Calculated properties

Compound & Case & Functional & Remark & Result \\
\hline
RuAl(110) with 4.0 Cl per nm² on its terrace & etch step *RuCl2 + *Cl → RuCl3(g) (the Ru is an adatom, and takes Cl from the terrace), 1.00 nm² cell & r2SCAN+rVV10 & not checked against measurements; its electronic state is in doubt; r2SCAN+rVV10's magnetism here may be an artefact; the open-shell product is less sure & E$_{rxn}$ to the isolated products 5.23 eV; desorption energy (E$_{des}$) of the gas-phase product 4.36 eV; E$_{des}$ of the product from its lowest-energy adsorbed state found 4.72 eV \\
reaction TiO(CH3CH(CH3)O)* → Ti(CH3CH(CH3)O)* + O* on N/Ti-terminated TiN(100) & - & rev-vdW-DF2 & this method puts whole depositions too far uphill & reaction energy for separately adsorbed reactants and products 2.44 eV \\
As$_{2}$Se$_{3}$ in non-crystalline form & reaction As-Se + HF → As-F + H-Se of one molecule with one As-Se bond, minimum from a search over such bonds & r2SCAN on r2SCAN+rVV10 geometries & the same calculation in r2SCAN+rVV10 missed its lab check on reaction energies; a learned potential made the glass & product-state energy with the free molecule plus empty glass as the zero of energy (negative = more stable) 0.16 eV \\
reaction Co(Cp)* → Co(cyclo[CCHCHCHCH])* + H* on Co/Si-terminated CoSi2(110) & - & optB88-vdW//rev-vdW-DF2 & this method puts whole depositions too far uphill & reaction energy for separately adsorbed reactants and products 0.05 eV \\
*CH$_{3}$CH(CH$_{3}$)OH → *CH$_{3}$CH(CH$_{3}$)O + *H over Pt(111) & - & r2SCAN+rVV10//rev-vdW-DF2 & not checked against measurements & reaction energy for separately adsorbed reactants and products 0.13 eV \\
MgAl$_{2}$O$_{4}$ in non-crystalline form & reaction Mg-O + HF → Mg-F + H-O of one molecule with one Mg-O bond, one Mg–O bond (1.96 Å, chosen for a low saddle-point energy), Mg under attack 5-fold coordinated by O, leaving O shared by 2 Al and 1 Mg at 109° and 133° to the bond & r2SCAN on r2SCAN+rVV10 geometries & the same calculation in r2SCAN+rVV10 missed its lab check on reaction energies; a learned potential made the glass; other bonds change too; the search is unsure in glasses with a metal; the attacked bond doesn't fully break & product-state energy with the free molecule plus empty glass as the zero of energy (negative = more stable) -0.60 eV \\
(0001)-oriented LaF$_{3}$ surface & ligand transfer F* + CCl4 → Cl* + CFCl3, which hands Cl to a top La atom (originally bonded to 9 F), surface unit cell of 1.33 nm² & RPBE//r2SCAN+rVV10 & not checked against measurements; other bonds change too & reaction energy at infinite separation of both reactants and products -0.16 eV; E(adsorbed products) − E(separated reactants) 0.10 eV; desorption energy (E$_{des}$) of the gas-phase product -0.26 eV \\
decomposition of adsorbed C$_{2}$H$_{5}$ to adsorbed CH$_{3}$ and adsorbed CH$_{2}$ on the Rh(100) surface & - & r2SCAN+rVV10//rev-vdW-DF2 & not checked against measurements & reaction energy for separately adsorbed reactants and products -0.17 eV \\